Simulation summary

compound; symmetry; case; theory; remark; substitution energy E_sub [eV]
FeSeS; P21/c; P substituting for S, 1 in 8; HSE06; -; 0.63
WTe₂ (tungsten ditelluride); -; sulfur replacing tellurium in a sheet, sublattice concentration 1/24; r²SCAN; -; -1.15
Sr3CaFe4O12; P4/mmm; Zn substituting for Fe, 1 in 8; PBEsol; doubtful; 1.36
BaPt₂Al₂; Cmme; tin replacing aluminum (4-fold site), sublattice concentration 1/12; PBEsol; -; 0.22
VW₂Si₆; I4/mmm; niobium replacing vanadium, sublattice concentration 1/4; HSE06; -; 0.03
InGa₃Al₄N₈; P3m1; zinc replacing aluminum (site 4 of 4), sublattice concentration 1/12; PET-OMat-S (machine-learned potential); -; 3.86
Ni₆In₂SnSb; P2; lead replacing indium (site 2 of 2), sublattice concentration 1/6; optB88-vdW; doubtful: it includes the strain energy of another functional's geometry; 0.39
MgCdSe₂; Pmc2₁; indium replacing cadmium, sublattice concentration 1/8; LDA; doubtful: it includes the strain energy of another functional's geometry; 0.97
Cs₂CdSnCl₆; Fm3̄m; bromine replacing chlorine, sublattice concentration 1/18; PBEsol; -; 0.29
Ba2Mg6In; C2/m; La substituting for Ba, 1 in 8; WC; doubtful: it includes the strain energy of another functional's geometry; 0.35
CsSbF₄ (cesium tetrafluoroantimonate(III)); C2; chlorine replacing fluorine (1-fold site), sublattice concentration 1/16; SCAN+rVV10; doubtful: it includes the strain energy of another functional's geometry; 2.07
Hf3Rh2Al3; P-62m; In substituting for Al, 1 in 9; r²SCAN+SOC; doubtful: it includes the strain energy of another functional's geometry; 0.16
PtCoO₂ delafossite; -; antimony replacing cobalt, sublattice concentration 1/7; HSE06; -; 4.34
MgPbSnS₃; P3m1; aluminum replacing tin, sublattice concentration 1/4; r²SCAN+rVV10; -; -0.24
Au₃NbTe₄; P4̄3m; magnesium replacing gold, sublattice concentration 1/12; PBEsol; -; -0.21
Y₈GeTe₃Se₃; R3̄m; sulfur replacing tellurium, sublattice concentration 1/6; LDA; doubtful: it includes the strain energy of another functional's geometry; -1.51
LuPtAs; P6₃/mmc; nickel replacing platinum, sublattice concentration 1/12; HSE06; -; 0.62
MoSi2-type Ti₂Pd; I4/mmm; gold replacing palladium, sublattice concentration 1/9; PET-OMat-S (machine-learned potential); -; 0.37
Cd₃Zn₂S₃Te₂; Cm; aluminum replacing cadmium (site 2 of 3), sublattice concentration 1/9; r²SCAN; doubtful; 0.69
Sr₂Bi₂O₇; Imma; yttrium replacing strontium (site 1 of 2), sublattice concentration 1/8; PBEsol; -; -2.54
BaNiGa2; Cmcm; Cu substituting for Ni, 1 in 8; r²SCAN; -; 0.26
HfZr₂SSe₅; P3m1; chlorine replacing selenium (site 3 of 5), sublattice concentration 1/20; OFR2; doubtful: it includes the strain energy of another functional's geometry; -0.35
Li₃RhH₄; Cmcm; nickel replacing rhodium, sublattice concentration 1/8; LDA; doubtful: it includes the strain energy of another functional's geometry; 1.06
rhombohedral Ba₂BiTaO₆; -; aluminum replacing tantalum, sublattice concentration 1/4; PET-OMat-S (machine-learned potential); -; 3.99